Calculated properties

Ti3NbIr4Co4 [Imm2] / HSE06 (remark: doubtful: it includes the strain energy of another functional's geometry) / E$_{mix}$ (ref. NbIrCo and TiIrCo, both P63/mmc): -5.539 meV/atom
TiNbIr2Co2 [Amm2] / RPA@r2SCAN / E$_{mix}$ (ref. NbIrCo and TiIrCo, both P63/mmc): -11.00 meV/atom